Computed values

According to HISS+SOC, a (110)-oriented NbScO4 surface [C2/m] (film thickness 7.4 Å) has an ionization energy of 8.69 eV.